Simulation summary

compound	space group	method	remark	ΔE relative to the Cm ordered structure (58% unlike pairs) [meV atom⁻¹]
Ta4Se3S5	R3m	TM	doubtful: it includes the strain energy of another functional's geometry	1.645